Computed values

According to r²SCAN+SOC, MgYAl [P-62m] has an average volume per atom of 23.7 Å³ per atom.
According to DFT-LDA, Zn5HgS6 [P1, No. 1] has an average volume per atom of 17.8 Å³ per atom.